Computed values

According to r²SCAN+rVV10, a surface Mo atom (bonded to 2 O and 10 Mo, and to S of the adsorbate; 1.1 Å below the adsorbate-free surface's top heavy atom) beside reacted MeSH (split into CH3S (on Mo) and H (on Mo)) on Mo(110), with half a layer of O in threefold hollows (2×1) (coverage 0.89 per nm²) (remark: other products may be lower) has a shortest bond length Mo-O of 2.06 Å, a longest bond length Mo-O of 2.08 Å, a shortest bond length Mo-Mo of 2.68 Å, a longest bond length Mo-Mo of 3.19 Å and a bond length Mo-S (to the adsorbate) of 2.46 Å.